DFT results

unsupported 6-cation-layer HfO2 (001) slab cleaved from the tetragonal P42/nmc phase, indexed on a 3.6 × 3.6 × 5.2 Å cell, with 2 × (O replaced by 2 F) on each face per 25 Å² cell | HSE06 on r²SCAN+rVV10 geometries (remark: not checked against measurements; it may have no barrier to the lower form; only metastable; the k-mesh can miss a band edge) | ionisation potential averaged over the two faces 9.07 eV | electron affinity E_vac − E_C (avg. of both sides) 3.37 eV | theoretical E_gap (counting any surface states) 5.70 eV
slab model of the monoclinic ZrO2 (100) surface (P21/c, free-standing, 6 cation layers), with 1 HCl taken up on each face per 28 Å² cell | one-shot HSE06 on r²SCAN+rVV10 orbitals and geometries (remark: this method missed its lab check; sensitive to the arrangement of H; the k-mesh can miss a band edge) | ionisation energy I from bulk E_v (mean of top and bottom faces) 9.42 eV
a free-standing (011) film of 12 cation layers cut from polar orthorhombic (Pca21) Hf0.5Zr0.5O2, polar axis c, Hf and Zr in alternate planes, 1×2 cell, with 1 × (O²⁻ added on the positive face and O²⁻ taken off on the negative face) per 75 Å² cell | r²SCAN+rVV10 (remark: the same calculation in HSE06 missed its lab check; the k-mesh can miss a band edge) | depth of the bulk valence band maximum below the vacuum level of the positive polar face 6.37 eV | ionisation energy from the bulk band edge (polarisation's negative face) 6.37 eV